A Cr-on-B substitution in Al$_{7}$BN$_{8}$ (Cm, #8) (alloy with ordered site occupancies) was studied in r2SCAN meta-GGA, where its distance from the Cr atom to its nearest neighbour, N (charge -2) equals 2.13 Å and its displacement of the Cr atom from the lattice site (charge -2) equals 0.08 Å.